We ran harmonic transition-state theory on RPBE//rev-vdW-DF2 on the surface reaction SiBrCl3* → SiCl3* + Br* over ZrSi2(021), Si-terminated, axes c < a < b (remark: DFT didn't follow the whole path; the reactant is unbound in this method, so this means little) and found that its log10 of the forward rate constant in s⁻¹ (200 °C) is 5.8, its log10 of the forward rate constant in s⁻¹ (300 °C) is 7.0 and its log10 of the forward rate constant in s⁻¹ (400 °C) is 7.8.
When Rh migration by the vacancy mechanism in Mo3Si [Pm-3n] (on Mo's site, paired with a vacancy of Mo, rich limits set by the pure elements or spontaneous vacancies, ignoring other compounds) is calculated with r2SCAN (remark: this method missed its lab check; an upper bound; diffusion in real samples may be far faster), the activation energy of diffusion with equilibrium vacancies (Mo-rich) is 4.43 eV and the activation energy of diffusion with equilibrium vacancies (Si-rich) is 3.99 eV.
When gaseous IrCp(OH2) (name: aqua(cyclopentadienyl)iridium) is calculated with binary-encounter-Bethe (BEB) theory on G0W0 levels//ωB97X-D3(BJ) (remark: not checked against measurements; a ground state's spin is unsure), the electron-impact ionization rate coefficient (Maxwellian electrons, kT = 2 eV) is 3.6e-15 m³/s, the electron-impact ionization rate coefficient (Maxwellian electrons, kT = 3 eV) is 1.6e-14 m³/s, the electron-impact ionization rate coefficient (Maxwellian electrons, kT = 5 eV) is 6.4e-14 m³/s and the electron-impact ionization rate coefficient (Maxwellian electrons, kT = 10 eV) is 2.3e-13 m³/s.
We ran rev-vdW-DF2 on atomic O on CHC-precovered Rh(111) (3.0 CHC/nm²) (cell cross-section 1.01 nm^2) and found that its shortest bond from adsorbate O to surface Rh is 1.98 Å.
When Si on Hf's site next to a vacancy of O in HfSiO4 [I41/amd] (charge -1, spin 1/2, about C1 symmetry, nucleus: Si with 3 O at 1.74 to 1.76 Å, part of the defect and with the most spin) is calculated with DD-PBE0 on HSE06 geometries, the net spin on the atom (in its Voronoi cell) is 0.628 electrons.
When Os-substituted 2H-WS2 (P63/mmc, 4.17% of W replaced, N_Os = 7.7×10²⁰ cm⁻³) (3D bulk layered phase, charge-neutral ordered dopants, undoped r2SCAN+rVV10 cell, mm2 dopant site, no spin-orbit) is calculated with TASK on r2SCAN+rVV10 geometries (remark: not checked against measurements), the shift on doping of the lowest level into which the conduction band edge splits is -0.320 eV, the spectral weight of the lowest level into which the conduction band edge splits is 11 %, the shift on doping of the second-lowest level into which the conduction band edge splits is -0.225 eV, the spectral weight of the second-lowest level into which the conduction band edge splits is 8 %, the shift on doping of the third-lowest level into which the conduction band edge splits is -0.037 eV and the spectral weight of the third-lowest level into which the conduction band edge splits is 40 %.
We ran transition-state theory with Eckart tunneling on r2SCAN-D4//ωB97X-D3(BJ) on the gas-phase ligand exchange W(CH3)3F3 + Al(CH3)3 → W(CH3)4F2 + Al(CH3)2F (remark: not checked against measurements; overstated, as the saddle lies below the reactants) and found that its log10 of the rate constant in cm³ molecule⁻¹ s⁻¹ (100 °C, high-pressure limit) is -10.0, its log10 of the rate constant in cm³ molecule⁻¹ s⁻¹ (200 °C, high-pressure limit) is -11.2, its log10 of the rate constant in cm³ molecule⁻¹ s⁻¹ (300 °C, high-pressure limit) is -12.0 and its log10 of the rate constant in cm³ molecule⁻¹ s⁻¹ (400 °C, high-pressure limit) is -12.6.
We ran r2SCAN on an In atom (bonded to 5 O; 3.23 Å from the defect) at interstitial H (charge -1; as a hydroxyl; nearest metals Zn at 2.5 Å, Zn at 2.6 Å, Zn at 2.7 Å, In at 2.9 Å and Zn at 3.2 Å) in a-In-Zn-O (cation ratio In:Zn = 1:1) (remark: not checked against measurements; a learned potential made the glass; it may ionize in a larger cell; metals trap two of the electrons, and in HSE06 such forms are almost never as stable as charge +1; without the cell's charged background, about 0.2 eV higher per unit of positive charge; with the core hole its sign may differ) and found that its initial-state In 1s binding-energy shift (relative to its element's mean in the defect-free film) is 0.00 eV and its initial-state In 1s binding-energy shift (relative to the same atom without the defect) is 0.02 eV.
We ran harmonic transition-state theory on rev-vdW-DF2 on the reaction Al(C2H5)3Cl* → Al(C2H5)2Cl* + C2H5* on Al-terminated D0₂₃-ZrAl3(110) (remark: this method missed its lab check on barriers) and found that its log10 of the forward rate constant in s⁻¹ (200 °C) is 7.9, its log10 of the forward rate constant in s⁻¹ (300 °C) is 8.8, its log10 of the forward rate constant in s⁻¹ (400 °C) is 9.5 and its log10 of the backward rate constant in s⁻¹ (300 °C, per site at unit coverages) is 3.0.
When an uncharged 180° domain wall in an NbOI2-type monolayer of TiOCl2 (started between two chains, two walls per 2 cells) is calculated with PBEsol (remark: not checked against measurements; the wall may be at a saddle, and functionals differ widely), the wall energy (negative if stripes are preferred) is 0.20 meV/Å and the peak polar displacement between the walls as a share of the uniform layer's is 1.
We ran a mean-field microkinetic model on r2SCAN+rVV10//rev-vdW-DF2 (worse than guessing on published processes) on thermal ALD of RuAl on Al/Ru-terminated RuAl(110) from RuCl4, then AlH(CH3)2 (doses: 10 Pa for 2 s then 100 Pa for 10 s, with 5 s purges) (remark: this model missed its lab check; growth from the precursor alone may be false; some by-products' volatility is assumed; the precursor may be bound too weakly, as this method favours another spin; saturation is unsure, as dense layers rebuild the surface; the slab's lower magnetic state isn't used; no growth of RuAl, with solid C favoured; that may be false, as this functional puts deposition too far uphill) and found that its net Al growth per cycle (100 °C) is 0.00 atoms/nm² and its net Ru growth per cycle (100 °C) is 0.00 atoms/nm².
We ran r2SCAN on the B_Ga–As_Ga complex in ZB gallium monoarsenide (charge state 0, Cs symmetry) and found that its mean distance from B to 4 As neighbours (for the defect's B, 64-site cell, one k-point) is 2.147 Å and its net spin moment is 0 μB.
When Ge substituting for Sb at the Ga core of a 90° Shockley partial in gallium(III) antimonide [F-43m, cubic] (Burgers vector 1/6⟨112⟩, line along ⟨110⟩, glide plane (111), core structure: glide set, with the double-period reconstruction, one defect per 17.3 Å of line) is calculated with HSE06 on r2SCAN geometries (remark: the same calculation in r2SCAN missed its lab check in Si; only the best place tried, as it's hardly bound or is repelled; includes the potential of a charged line, which depends on the cell; an electronic state is unsure), the binding energy to the dislocation (positive if they attract, charge -1) is -0.18 eV.
When the H_i–Mg_B complex in h-boron nitride [P63/mmc, hexagonal] (at the measured lattice, charge +1, spin 1/2, about C1 symmetry, nucleus: N with 2 B at 1.44 Å and 1 Mg at 2.00 Å, with the most spin) is calculated with HSE06, the net p spin on the atom (in its PAW sphere) is 0.406 electrons.
When an O atom (bonded to 1 In and 2 Ga; 2.99 Å from the defect) at an O vacancy holding one H (charge -1; as H on metal; the missing O was bonded to 1 In and 2 Ga; nearest metals Ga at 1.8 Å, In at 2.4 Å, Ga at 2.8 Å, In at 3.4 Å and Ga at 3.5 Å) in amorphous In-Ga-Zn oxide (In:Ga:Zn = 3:2:1) is calculated with r2SCAN (remark: not checked against measurements; a learned potential made the glass; it may ionize in a larger cell; metals trap two of the electrons, and in HSE06 such forms are almost never as stable as charge +1; without the cell's charged background, about 0.2 eV higher per unit of positive charge; with the core hole its sign may differ), the initial-state O 1s binding-energy shift (relative to its element's mean in the defect-free film) is -0.18 eV and the initial-state O 1s binding-energy shift (relative to the same atom without the defect) is -0.05 eV.
When an In atom (with a share of the trapped electrons; neighbours O at 2.18, 2.29, 2.35 and 2.51 Å; nearest metal Zn at 2.63 Å; 2.6 Å from the defect) at interstitial H (charge -1; as a hydroxyl; nearest metals Zn at 2.5 Å, In at 2.5 Å, Zn at 2.5 Å, In at 2.6 Å and Zn at 2.6 Å) in InGaZnO4 quenched into the amorphous state at 3 K ps⁻¹ is calculated with r2SCAN (remark: not checked against measurements; a learned potential made the glass; it may ionize in a larger cell; metals trap two of the electrons, and in HSE06 such forms are almost never as stable as charge +1; includes a lasting rearrangement of the glass; without the cell's charged background, about 0.2 eV higher per unit of positive charge; with the core hole its sign may differ), the initial-state In 1s binding-energy shift (relative to its element's mean in the defect-free film) is 0.26 eV and the initial-state In 1s binding-energy shift (relative to the same atom without the defect) is -0.07 eV.
When the intermediate in the aqueous cleavage of the Si-O bond of Si(OH)2-O in the ring Si(OH)2O(SiH2O) (a cluster model of strained SiO2) by F⁻ with NH4⁺ (3 further explicit waters, etchant at 1 mol/L, its parts already together, associative path; at this point: adduct) is calculated with ωB97M-V/SMD//B3LYP-D4, the Si-O Wiberg bond order (bond to the leaving group) is 0.45, the intrinsic atomic orbital charge on the central Si is 1.90 e, the intrinsic atomic orbital charge on the leaving O is -1.04 e and the Si-F Wiberg bond order (new bond) is 0.51.
When Ru on Mg's site in MgZn3Se4 [P-43m] (an ordered alloy, with the pure elements as reservoirs) is calculated with rev-vdW-DF2 with HSE06 band edges (remark: not checked against measurements), the formation energy with Fermi level in mid gap is 4.59 eV and the most stable charge with Fermi level in mid gap is 1 e.
We ran RPBE on r2SCAN geometries on Ag diffusion via vacancies in Ni2Al3 [P-3m1, trigonal] (Ni-site substitutional–vacancy pair, vacancy also on the Ni site) (remark: the same calculation in r2SCAN missed its lab check; the whole cell distorts, so it may depend on the cell's size; an upper bound) and found that its activation energy of diffusion at a fixed vacancy concentration is 2.40 eV.
We ran r2SCAN on an As vacancy near the interface of Al2O3 on cation-terminated In0.5Ga0.5As(001) (2.0 Å below interface 1 on the In0.5Ga0.5As side, top Al2O3/cation-terminated In0.5Ga0.5As(001) interface) (remark: one site in one model; shallow levels aren't counted; includes a wider rearrangement of the stack) and found that its stable charge across the gap of In0.5Ga0.5As is 1 e.
We ran PBEsol on r2SCAN geometries on Sb interstitial in amorphous SiBCN with an H content of 8% (total charge +1, E_F halfway between the band edges, sample mean over cells with the metal at each cell's lowest-energy site) (remark: not checked against measurements; the glass is a bond-switching model; the guest binds to a flaw of the glass in some cells; the glass settled further in some cells; charge or spin leaves the guest in some cells; this method may prefer other sites) and found that its solution energy (against bulk Sb) is 1.89 eV and its solution energy (against a free Sb atom) is -1.21 eV.
We ran rev-vdW-DF2 on Sc(Me-amd)3 adsorbed on Sc/Si-terminated ScSi(010) (axes c < a < b) (Me-amd: N,N'-dimethylacetamidinate) and found that its shortest bond from adsorbate Sc to surface Si is 2.82 Å, its shortest bond from adsorbate Sc to surface Sc is 3.35 Å, its shortest bond from adsorbate N to surface Sc is 2.29 Å, its longest Sc-N bond length within the adsorbate is 2.37 Å, its longest C-N bond length within the adsorbate is 1.47 Å and its longest Sc-C bond length within the adsorbate is 2.70 Å.
We ran rev-vdW-DF2 on the reaction Ti(CH2)(CH3)Cp2* → Ti(CH3)Cp2* + CH2* on Si-terminated TiSi(210) (axes b < c < a) (remark: this method puts whole depositions too far uphill) and found that its reaction energy (each species adsorbed separately) is -0.10 eV.
We ran HSE06 on the point defect As_Al in wurtzite aluminium nitride (total magnetic moment 1 μB for q = +1 and 0 μB for q = 0) (remark: one charge is never the lowest (negative U); one vibration describes it poorly; such values missed their lab check) and found that its Huang Rhys factor (charge +1, from the geometry of charge 0) is 30, its effective phonon energy (charge +1, along the +1/0 configuration coordinate) is 44 meV, its Huang Rhys factor (charge 0, from the geometry of charge +1) is 28, its effective phonon energy (charge 0, along the +1/0 configuration coordinate) is 47 meV, its emission width at 0 K (electron capture at charge +1) is 0.39 eV and its emission width at 0 K (hole capture at charge 0) is 0.52 eV.